Calculated properties

GGA-PBEsol run on iron titanium silicide Fe4TiSi3 [P4/mmm, tetragonal], biaxially strained by +2% in the (001) plane finished: average volume per atom = 11.0 Å³/atom
GGA-PBEsol run on Co-Ni compound Co5Ni3 [Cmmm, orthorhombic], uniaxial [100] strain of +0.75% finished: average DOS within approximately ±0.2 eV of the Fermi level = 1.101 states/eV per atom, spin polarization P close to the Fermi level = -72.18 %, largest atomic spin magnetic moment = 1.640 μB, energy difference ΔE with respect to the unstrained lattice = 0.352 meV/atom, applied uniaxial stress (σ > 0 for tension) = 1.382 GPa
GGA-PBEsol run on strontium magnesium lead nitride SrMg3PbN4 [Cm, monoclinic], uniaxial [001] strain of -3% finished: hole eff. mass (directional harmonic avg.) = 2.110 m₀, energy difference ΔE with respect to the unstrained lattice = 5.767 meV/atom, applied uniaxial stress (σ > 0 for tension) = -4.150 GPa
r²SCAN run on LaYO2Te [I4mm] finished: average volume per atom = 20.8 Å³/atom
PET-OMat-S (machine-learned potential) run on 1T-platinum ditelluride, biaxially strained by -2% in the (0001) plane finished: energy difference ΔE with respect to the unstrained lattice = 9.029 meV/atom, mean in-plane stress (negative in compression) = -2.736 GPa
SevenNet-0 (machine-learned potential) run on Fe-Al compound Fe7Al [Fm-3m, cubic] finished: average volume per atom = 12.2 Å³/atom
r²SCAN run on La-Ni-Cd compound LaNiCd [P-62m, hexagonal], lattice parameters set to LaNiIn values finished: average DOS within approximately ±0.2 eV of the Fermi level = 0.704 states/eV per atom
HSE run on ordered La4PtSeTe0.5S1.5 [C2/m, monoclinic], biaxially strained by -0.75% in the (100) plane finished: average volume per atom = 27.5 Å³/atom
r2SCAN-L run on Co1 O6 Sb1 Sr2 [I4/m, tetragonal] (remark: not the ground state) finished: formation energy = -2.13 eV atom⁻¹
HSE run on ZnP2 (zinc diphosphide) [Pna2_1, orthorhombic] finished: formation energy = -0.31 eV atom⁻¹ [experiment: ZnP2 (phase not stated): formation enthalpy = -24.3 kcal/mol, or -0.351 eV/atom (298 K)]
GGA-PBEsol run on Cs4CrSe4 [I-42m] finished: average volume per atom = 39.1 Å³/atom
CHGNet 0.3.0 (machine-learned potential) run on HMnOI [Pmc21], -1% biaxial strain in the (010) plane finished: average volume per atom = 18.2 Å³/atom
SCAN0 run on ZnTiF6 (zinc fluorotitanate) [R-3, rhombohedral] finished: calculated band-gap energy = 7.53 eV
revTPSS run on Ge2 Ir5 Ni2 Si2 [P3m1, trigonal] finished: average DOS within approximately ±0.4 eV of the Fermi level = 0.714 states/eV per atom
HSE run on Ca-Pd-Au-In compound Ca2PdAu3In2 [P3m1, trigonal], biaxially strained by +2% in the (0001) plane finished: average DOS within approximately ±0.2 eV of the Fermi level = 0.355 states/eV per atom
GGA-PBEsol run on Al1 As4 Ga6 N3 [R3m, rhombohedral] finished: average DOS within approximately ±0.4 eV of the Fermi level = 0.283 states/eV per atom